Compound	Symmetry	expt.	Method	Result
GeLi<sub>3</sub>	Fm-3m, cubic	-	DFT-PBEsol	density 2.65 g/cm³; states at Fermi level 0.32 per eV per atom
BiITe	Pnma, orthorhombic	BiITe (P3m1): density = 6.91 g/cm³ (experimental density)	r²SCAN+rVV10	density 6.92 g/cm³; energy above competing phases 34 meV/atom; cohesive energy 2.54 eV/atom
Mg<sub>2</sub>PtSb	Fm-3m, cubic	-	DFT-r2SCAN	density 7.99 g/cm³; cohesive energy 3.32 eV/atom; states at Fermi level 0.301 per eV per atom
Ca<sub>2</sub>H<sub>6</sub>Re	Fm-3m, cubic	-	DFT-r2SCAN	density 4.61 g/cm³; cohesive energy 3.33 eV/atom
AcBiPd	P6<sub>3</sub>mc, hexagonal	-	DFT-r2SCAN	density 10.43 g/cm³; energy above competing phases -53 meV/atom; cohesive energy 4.33 eV/atom; states at Fermi level 0.08 per eV per atom
YSb4Te3	Pm-3m	-	DFT-PBE	density 6.33 g/cm³; energy above competing phases 208 meV/atom; cohesive energy 3.06 eV/atom; states at Fermi level 0.88 per eV per atom
NaO<sub>3</sub>Ta	R3c, rhombohedral	NaO3Ta (perovskite type, Pnma): density = 7.119 g/cm³ (X-ray cell volume)	r²SCAN+rVV10	density 7.14 g/cm³; cohesive energy 6.54 eV/atom
As<sub>2</sub>FeP<sub>2</sub>	C222<sub>1</sub>, orthorhombic	-	DFT-r2SCAN	density 5.61 g/cm³; energy above competing phases 150 meV/atom; cohesive energy 3.54 eV/atom